LaZrBi intermetallic in #129 | GGA-PBEsol | volume per atom: 28 Å³ per atom
LuScO2 (lutetium scandium oxide) in #166 | SevenNet-l3i5 (machine-learned potential) (remark: without LO-TO splitting) | ω_max(Γ): 567 1/cm
Zn2LiNaK2Te4 in #21 | GGA-PBEsol | formation energy per atom: -0.8 eV/atom
ordered SiTe1.5S0.5 in #8 | rVV10 | harmonic mean of the directional hole effective masses: 1.235 m_e | highest phonon frequency at q = 0 for the cell used in the calculation: 484.3 1/cm
ordered W2Al0.75Ga0.25 in #71 | r2SCAN meta-GGA | volume per atom: 16 Å³ per atom
LiYPdPb intermetallic in #216, on the lattice of LiYPdSn | HSE06 hybrid DFT | calculated minimum vertical band gap: 1.019 eV
zincblende BP, +2% uniaxial strain along [110], other dimensions held | LDA (VWN) | calculated E_gap: 1.0 eV; vs measured: unstrained BP (F-43m): band gap = 2.0 eV (298 K)
Cd2Fe3Si (cadmium iron silicide) in #166, +2.4% biaxial strain in the (0001) plane | r2SCAN meta-GGA | relative change in the (0001) interplanar spacing: -1.441 %
Ca2BaSeO6 in #148, +2% biaxial strain in the (0001) plane | optB88-vdW | elastic strain energy: 8.047 meV atom⁻¹ | mean in-plane stress (negative in compression): 4.170 GPa
Cd3PbSe4 (cadmium lead selenide) in #160 | r2SCAN meta-GGA | volume per atom: 31 Å³ per atom
L12 Fe3Pt in Pm-3m, -1.2% biaxial strain in the (110) plane | r2SCAN meta-GGA (remark: without LO-TO splitting) | ω_max(Γ): 284 1/cm
Na4RaP2 (sodium radium phosphide) in #166, -3% uniaxial strain along [1-100] | HSE06 hybrid DFT | volume per atom: 26 Å³ per atom
CaClI in #12 | GW (G0W0 from HSE06) | calculated E_gap: 6.8 eV
Cu2SiSe3 in Imm2, at 1 GPa | r2SCAN meta-GGA | a-axis lattice constant: 3.869 Å | lattice parameter b: 11.50 Å | lattice constant c: 5.511 Å | ρ: 5.310 g/cm³ | nearest-neighbor distance averaged over all atoms: 2.318 Å | distance from silicon to the closest atom in its first coordination shell: 2.253 Å; vs measured: Cu2SiSe3 (β, monoclinic, Cc) at ambient pressure: density = 5.237 g/cm³ (X-ray density)
KNaIn2Br4 (potassium sodium indium bromide) in #10 | DFT-LDA | highest phonon frequency at q = 0 for the cell used in the calculation: 160.7 1/cm
Hf5Mg intermetallic in #123 | GGA-PBEsol | elastic modulus C33: 83.85 GPa | elastic modulus C44: 61.94 GPa | VRH Poisson's ratio: 0.283 | longitudinal wave velocity of the polycrystalline aggregate: 3.438 km s⁻¹ | polycrystalline shear wave velocity: 1.890 km s⁻¹ | Debye characteristic temperature from elastic data: 224.8 K
Al3InP2Sb2 in #5 | r2SCAN meta-GGA | harmonic mean of the directional hole effective masses: 0.266 m_e
GaScIn2N4 (gallium scandium indium nitride) in #8, +2% biaxial strain in the (100) plane | GGA-PBEsol | calculated E_gap: 0.9 eV
TaNb3V4Al4 intermetallic in #25, +0.5% biaxial strain in the (001) plane | r²SCAN+SOC | volume per atom: 16 Å³ per atom
MgCd4Hg3Te8 (magnesium cadmium mercury telluride) in #156 | PET-MAD-S 1.6+D3(BJ) (machine-learned potential) | volume per atom: 35 Å³ per atom
CaSn2S3 (calcium tin sulfide) in #139 | PET-OMAD-S (machine-learned potential) (remark: without LO-TO splitting) | ω_max(Γ): 224 1/cm
Ag3NaRb2Cs2S4 in #42 | GGA-PBEsol | frequency of the lowest Γ-point optical mode (negative values denote imaginary frequencies): 33.50 1/cm
MgCdHg2Te4 (magnesium cadmium mercury telluride) in #8 | SCAN (remark: doubtful: it includes the strain energy of another functional's geometry) | formation energy per atom: -0.4 eV/atom
kesterite-type SnZnCu2Se4, -1% uniaxial strain along [001] | r²SCAN+D3(BJ) | elastic strain energy: 0.318 meV atom⁻¹ | σ_uniaxial (tensile > 0): -0.445 GPa
ScYLi2Se2S2 in #10 | GGA-PBEsol | direction-averaged optical dielectric constant: 7.233 | directionally averaged long-wavelength refractive index: 2.689
Ca2Mg3Pd2 intermetallic in #12 | r²SCAN+rVV10 | average DOS within approximately ±0.2 eV of the Fermi level: 0.477 states/eV per atom
WNi2 intermetallic in #63 | HSE06 hybrid DFT | frequency of the lowest Γ-point optical mode (negative values denote imaginary frequencies): 123.4 1/cm
ordered GaP0.5As0.5 in #156, +1.12% shear strain between [11-20] and [1-100] | HSE06 hybrid DFT | nearest-neighbor distance averaged over all atoms: 2.396 Å | distance from phosphorus to the closest atom in its first coordination shell: 2.376 Å | first-shell P bond distance (max.): 2.401 Å
AgCu2Cl4 (silver copper chloride) in #82 | PET-OMat-S (machine-learned potential) | frequency of the lowest Γ-point optical mode (negative values denote imaginary frequencies): 42.45 1/cm
HfTeSe in C2/m, at 2 GPa | r²SCAN+D3(BJ) | volume per atom: 27 Å³ per atom
AgBC4N4 in #215, +2.25% uniaxial strain along [111] | r2SCAN meta-GGA | elastic strain energy: 0.408 meV atom⁻¹ | σ_uniaxial (tensile > 0): 0.310 GPa
Cd4MgS5 in I-4m2 | r2SCAN meta-GGA (remark: without LO-TO splitting) | ω_max(Γ): 362 1/cm